First-principles data

Within LAK on r2SCAN geometries, a Zn atom (bonded to 3 O and 1 H; to 4 O without the defect; 1.75 Å from the defect) at an O vacancy holding one H (charge +1; as H on metal; the missing O was bonded to 2 Ga and 1 Zn; nearest metals Ga at 1.8 Å, Zn at 1.8 Å, Ga at 2.9 Å, Zn at 3.8 Å and Ga at 3.9 Å) in InGaZnO$_4$ (amorphous) (remark: such values missed their lab check; a learned potential made the glass) is found to have a ⁶⁷Zn quadrupole coupling constant (C_Q) of -26.3 MHz.